First-principles data

crystal  space group  system  functional  calculated energy band gap [eV]
La-Zr-Cu compound LaZrCu  #63  (001) surface, slab thickness = 12.3 Å  HISS  0.00
Ag2ZrCl6  R-3  (10-11) surface, 10.9 Å film  HSE  3.77
Cd2Zn4STe2Se3  #8  -  GW (G0W0 from r2SCAN)  1.96
W4Te3S5  Cm  -  HSE  1.21
barium molybdenum telluride BaMo3Te3  -  slab cut parallel to the (0001) plane, thickness ≈ 11 Å  optB88-vdW  0.00
lithium barium arsenide Li4BaAs2  #166  (11-20) surface, slab thickness = 11.1 Å  GW (G0W0 from PBEsol)  1.79
La-Sc-Zn compound LaSc5Zn4  #123  -  vdW-DF3-opt2  0.00
Ti-Pd-Ni-Al compound TiPdNiAl  #216  (110) surface, slab thickness = 12.8 Å  HSE  0.00
Ba4Cu2Au  C2/m  -  GGA-PBEsol  0.00
Al2GaPAs2  Imm2  (010) surface, 17.8 Å film  LDA  0.96
TaS2H  #160  2D form, 2-layer  HSE12  3.27
sodium lanthanum titanium oxide NaLaTiO4  #129  (100) surface, slab thickness = 9.4 Å  HSE  4.18